Calculated properties

ωB97M-V//ωB97X-D3(BJ) predicts that gaseous NiCl(NH2) (name: amidochloronickel) (remark: not checked against measurements) has a VEA of 1.96 eV, an EA_ad of 2.02 eV and an E(neutral) − E(anion) at the anion's equilibrium geometry of 2.06 eV.
a collision-limit estimate on r2SCAN-D4//PBE0-D3(BJ) with Lindemann falloff gives the gas-phase reaction Ru(dmpd)2 → Ru(CH3C(CH2)CHC(CH2)CH2)(dmpd) + H (dmpd: 2,4-dimethylpentadienyl) (remark: not checked against measurements) a log10 of the upper limit to the rate constant in s⁻¹ at 300 °C in 100 Pa of N2 of -16.1.
transition-state theory on PBE0-D3(BJ) predicts that the gas-phase reaction Cu(OMe) → CuH + HCHO (remark: not checked against measurements) has a log10(k∞/s⁻¹) at 200 °C of 1.0, a log10(k∞/s⁻¹) at 300 °C of 3.1 and a log10(k∞/s⁻¹) at 400 °C of 4.6.
HISS gives a Ge vacancy near the heterointerface of Si0.5Ge0.5 coherently grown on Si(001) (0.7 Å into the Si0.5Ge0.5 from interface 1, at a site bonded to 1 Ge + 3 Si) (remark: one site in one model; shallow levels aren't counted; a nearby site is lower; a lower state of another sort isn't counted; includes a wider rearrangement of the stack) a most stable defect charge state with the Fermi energy at the valence-band maximum of Si0.5Ge0.5 of 0.00 e and a thermodynamically stable charge state at E_F = E_CBM in Si0.5Ge0.5 of -2 e.
rev-vdW-DF2 predicts that solid Cu3(C5H4F3N2)3 (C5H4F3N2 has SMILES Cc1cc(C(F)(F)F)n[n-]1) (molecular crystal, space group Cc, 2 formula units per primitive cell) has a ρ_calc of 2.128 g/cm³ and a unique-axis length of 22.249 Å.
DD-r2SCAN gives the vacancy–oxygen complex (Vac_{Si}–O_{i}) in Si (elemental silicon) (net spin 0 μB at charge 0 and 1 μB at charge -1) a charge-state transition level (0/−) referenced to the VBM of 0.80 eV and a charge-state transition level (0/−) under the CBM of 0.34 eV.
DFT-r2SCAN predicts that a freestanding [100]-oriented nanowire, 0.43 nm in diameter, of CuAl2 (copper dialuminide) [#140] (6 atoms per repeat, as Al4Cu2) (remark: partly reconstructed from the ideal cut) has an average bond length change upon relaxation from the ideal cut of -0.8 % and a largest center-to-center distance between atoms across the nanowire of 3.2 Å.
rev-vdW-DF2 predicts that CH3NH2 adsorbed on the N-terminated (10-11) surface of ε-TaN (remark: this method missed its lab check on binding energies) has a free energy of adsorption with harmonic vibrational contributions at 200 °C and 10 Pa of -0.63 eV, a free energy of adsorption with harmonic vibrational contributions at 300 °C and 10 Pa of -0.39 eV and a free energy of adsorption with harmonic vibrational contributions at 400 °C and 10 Pa of -0.15 eV.
ωB97M-V/C-PCM//B3LYP-D4 predicts that Ge–O bond cleavage in GeF3-OGe(OH)3 (a cluster model of GeO2) by H3PO4 in aqueous solution (3 further explicit waters, etchant at 1 mol/L, associative path) (remark: this method missed its lab check) has a TS4 Gibbs energy ΔG referenced to the separate reactants at 25 °C (Ge–O bond rupture) of -2.5 kJ/mol and a product-complex free energy at 25 °C, referenced to the free reactants of -53.9 kJ/mol.
r2SCAN+rVV10 gives one Co atom on a free-standing 1H-WS2 monolayer with an S tetravacancy, two adjacent sites vacant in both the top and bottom faces (remark: not checked against measurements; assumes that the spin changes freely) a penetration barrier through the sheet from the landing site of 1.94 eV.
ωB97M-V//PBE0-D3(BJ) predicts that the gas-phase reaction Zr(NMe2)3(dmae) → Zr(NMe2)3 + dmae (dmae: 2-dimethylaminoethoxo) (remark: not checked against measurements) has a DH_298 (bond dissociation enthalpy) of 521.1 kJ/mol, a Gibbs energy change on reaction at 298 K and 1 bar of 456 kJ/mol, a Gibbs energy change on reaction at 500 K and 1 bar of 411 kJ/mol and a Gibbs energy change on reaction at 700 K and 1 bar of 367 kJ/mol.
DFT-r2SCAN gives cobalt at the Σ5 (210)[001] symmetric tilt grain boundary in fcc iridium (substituting for Ir 3.7 Å from the boundary plane, one solute atom per 0.83 nm²) (remark: this method missed its lab check) a segregation energy relative to a substitutional site in bulk Ir (negative = favorable segregation) of -0.11 eV.